First-principles data

Compound; Space group; System; Functional; Remark; Result
BaSrCrTaO6; F-43m; under 2 GPa pressure; r2SCAN meta-GGA; "not the ground state; without LO-TO splitting"; top zone-centre optical mode 839 1/cm
Co2HfGe2; I4/mmm; -; DFT (PBEsol); -; volume 14.0 Å3/atom
NaAlS2; P-3m1; -; HSE06 hybrid DFT; -; computed band gap 3.71 eV
BaGa2Se2Te2; Cccm; -; r2SCAN meta-GGA; doubtful: two programs disagree under PBEsol; direction-averaged hole mass m_h (harmonic mean) 0.660 m0
MgCdZn2O4; P-42m; -; PET-MAD-S 1.6+D3(BJ) (machine-learned potential); -; volume 12.7 Å3/atom
Zr3Co4Zn; R-3m; -; DFT (PBEsol); -; net spin moment 0.25 Bohr magnetons per atom
Sr2PtH4; I4/mmm; -2% biaxial strain in the (001) plane; r2SCAN meta-GGA; -; volume 14.2 Å3/atom
ReMo2S5Te; Cm; -; rev-vdW-DF2; doubtful: the cell and its end members may not have kept one structure; E_mix (ref. Mo3S5Te and Re3S5Te, both Cm) 4.232 meV/atom
AgCuZnGeTe4; I-4; -; r2SCAN+rVV10; -; volume 28.3 Å3/atom
Na2BaSiS4; I-42m; -; SCAN; -; direction-averaged hole mass m_h (harmonic mean) 1.304 m0
MnZn4; Im-3m; -; DFT (PBEsol); not the ground state; net spin moment 0.00 Bohr magnetons per atom
Rb2SCl4I2; I4/mmm; -; r2SCAN+D4; doubtful; CBM effective mass 0.17 m0